DFT results

PBEsol+SOC predicts that RuPt [P4/mmm] has a volume of 14.1 Å³/atom. PET-OMat-S (machine-learned potential) predicts that orthorhombic TaNbCN [Pmm2, #25] has a lowest optical phonon at the zone centre (negative if imaginary) of 166.6 cm⁻¹. r2SCAN gives monoclinic Ga₃AlN₃As [Pm, #6] (ε_biax = +2.4% in the (001) plane, all other strains zero) a density of states within about 0.2 eV of the Fermi level of 0.036 states/eV per atom, an energy relative to the unstrained cell of 16.16 meV/atom and a mean in-plane stress, positive in tension of 7.577 GPa. HSE06 predicts that monoclinic strontium zinc antimonide SrZnSb [C2/m, #12] has a computed smallest direct gap of 0.985 eV. PET-OMat-S (machine-learned potential) predicts that In5As2Sb3 [Imm2] (-3% biaxial strain in the (001) plane) has a lowest optical phonon at the zone centre (negative if imaginary) of 30.78 cm⁻¹. AM05 gives rhombohedral strontium nickel hydride SrNiH₆ [R3̄m, #166] a mean electron effective mass of 0.40 m_e. r2SCAN predicts that trigonal rhodium zinc antimonide Rh₃Zn₂Sb [P3̄m1, #164] (+2% uniaxial strain parallel to [112̄0]) has a mean transverse strain of -0.648 %. rVV10 gives monoclinic Bi₃SbO₄F₄ [Cm, #8] a formation energy of -1.96 eV/atom.